Calculated properties

At the r2SCAN level, TiCoNiIn (F$\bar{4}$3m) shows a density of states at the Fermi energy of 0.26 per eV per atom.